HSE03 predicts that the (110) surface of Ta2S3 (P21/m) (5.7 Å film) (remark: doubtful: this k-mesh is coarse for a metal) has an ionization potential of 4.60 eV.
r²SCAN+D4 gives a Se-on-S substitution (site 4 of 6) in monoclinic CdS (Cm) (on 1 of 24 sublattice sites) a substitution energy of 0.27 eV.